DFT results

- clean NiSi(010) surface (indexed in Pnma with b as the shortest axis), S atom (bonded to H and C, and to Ni of the surface) of intact adsorbed MeSH, at a coverage of 0.89/nm²: PBEsol ΔSCF on r2SCAN+rVV10 geometries (remark: not checked against measurements; the thin slab distorts; the surface is metastable, as it has a lower form; at best metastable, as a reacted form is lower) core-level S 2p3/2 binding-energy shift (relative to S bonded to H and C in gaseous MeSH, after adding the adsorbate-free surface's work function) -0.92 eV
- clean C54 TiSi2(001) surface, S atom (bonded to H and C, and to Ti of the surface) of intact adsorbed BuSH, at a coverage of 0.64/nm²: RPBE ΔSCF on r2SCAN+rVV10 geometries (remark: not checked against measurements; the thin slab distorts; the surface is metastable, as it has a lower form) core-level S 2p3/2 binding-energy shift (relative to S bonded to H and C in gaseous BuSH, after adding the adsorbate-free surface's work function) -1.46 eV
- clean Si(100)-p(2×2) with buckled dimers, S atom (bonded to 2 C) of intact adsorbed thiophene, at a coverage of 0.85/nm²: PBEsol ΔSCF on r2SCAN+rVV10 geometries (remark: not checked against measurements) core-level S 2p3/2 binding-energy shift (relative to S bonded to 2 C in gaseous thiophene) -2.42 eV
- surface-hydroxylated m-HfO2(-111) (2.3 OH_t and 2.3 OH_br per nm²), S atom (bonded to H and C, and to Hf of the surface; donating an H bond to O) of intact adsorbed EtSH, at a coverage of 0.76/nm²: HSE06 ΔSCF on r2SCAN+rVV10 geometries (remark: not checked against measurements) core-level S 2p3/2 binding-energy shift (relative to S bonded to H and C in gaseous EtSH) -0.95 eV